Computed values

interfacial F in the Ir(111)/two-layer graphene coincidence supercell, most stable site, one solute atom per 0.83 nm², matched at 13:16 surface cells, rotated by 13.9°, graphene strained by -0.5% and -0.5% by r2SCAN+rVV10 (remark: an idealized interface, with no sites tried inside the graphene) → distance from the F solute to the nearest Ir atom 2.19 angstrom, distance from the F solute to the nearest C atom 2.50 angstrom, atoms-in-molecules (AIM) charge of the F solute atom -0.65 e, fluorine solute atomic volume from Voronoi analysis 14.8 Å^3
F at the fcc Ir Σ9 (221)[1-10] symmetric tilt GB, most stable site, one solute atom per 0.89 nm² by DFT-r2SCAN → distance from the F solute to the nearest Ir atom 2.01 angstrom, atoms-in-molecules (AIM) charge of the F solute atom -0.66 e, fluorine solute atomic volume from Voronoi analysis 15.9 Å^3